ωB97M-V/SMD//B3LYP-D4 predicts that the first intermediate in the aqueous cleavage of the Ti-N bond of Ti(OH)3-NHTi(OH)3 (a cluster model of the oxidised surface of a nitride of Ti) by H2SO4 (3 further explicit waters, etchant at 1 mol/L, its parts already together, a path on which the metal first binds the new group; at this point: with the bond whole and a new group other than water on the metal) has a Ti-N Wiberg bond order (bond to the leaving group) of 0.51, an intrinsic atomic orbital charge on the central Ti of 1.46 e and an intrinsic atomic orbital charge on the leaving N of -0.91 e.

ωB97M-V/SMD//B3LYP-D4 predicts that the first intermediate in the aqueous cleavage of the Ti-N bond of Ti(OH)3-NHTi(OH)3 (a cluster model of the oxidised surface of a nitride of Ti) by HF2⁻ (3 further explicit waters, etchant at 1 mol/L, a path on which the metal first binds the new group; at this point: with the bond whole and a new group other than water on the metal) has a Ti-N Wiberg bond order (bond to the leaving group) of 0.47, an intrinsic atomic orbital charge on the central Ti of 1.44 e, an intrinsic atomic orbital charge on the leaving N of -0.97 e and a Ti-F Wiberg bond order (new bond) of 0.60.

ωB97M-V/SMD//B3LYP-D4 predicts that the first intermediate in the aqueous cleavage of the Ti-N bond of Ti(OH)3-NHTi(OH)3 (a cluster model of the oxidised surface of a nitride of Ti) by HF2⁻ with NH4⁺ (3 further explicit waters, etchant at 1 mol/L, its parts already together, a path on which the metal first binds the new group; at this point: with the bond whole and a new group other than water on the metal) has a Ti-N Wiberg bond order (bond to the leaving group) of 0.39, an intrinsic atomic orbital charge on the central Ti of 1.50 e, an intrinsic atomic orbital charge on the leaving N of -0.96 e and a Ti-F Wiberg bond order (new bond) of 0.71.

ωB97M-V/SMD//B3LYP-D4 gives the first intermediate in the aqueous cleavage of the Ti-N bond of Ti(OH)3-NH2 (a cluster model of the oxidised surface of a nitride of Ti) by H2O2 (keeping its O-O bond) (3 further explicit waters, etchant at 1 mol/L, a path on which the metal first binds the new group; at this point: with the bond whole and a new group other than water on the metal) a Ti-N Wiberg bond order (bond to the leaving group) of 0.33, an intrinsic atomic orbital charge on the central Ti of 1.37 e and an intrinsic atomic orbital charge on the leaving N of -0.79 e.